r²SCAN+rVV10 run on La3TiBi5 (P63/mcm, hexagonal) finished: plasma frequency = 3.01 eV, rms Fermi velocity = 5.35 ×10⁵ m/s, resistivity times mean free path = 35.1 ×10⁻¹⁶ Ω m², lowest plasma frequency = 1.90 eV, highest plasma frequency = 4.47 eV, resistivity times mean free path along best axis = 18.8 ×10⁻¹⁶ Ω m²
DFT-r2SCAN run on NdIr2Si2 (P4/nmm, tetragonal) finished: states at the Fermi level = 0.48 per eV per atom
r²SCAN+rVV10 run on C14H16CdN10O8 (P-1, triclinic) finished: nearest neighbours (O–H) = 0.98 Å, nearest neighbours (C–H) = 1.08 Å, nearest neighbours (C–O) = 1.23 Å, nearest neighbours (N–N) = 1.31 Å, nearest neighbours (C–N) = 1.33 Å, nearest neighbours (C–C) = 1.38 Å
DFT-r2SCAN run on CaIrZnGe (R3m, rhombohedral) finished: states at the Fermi level = 0.36 per eV per atom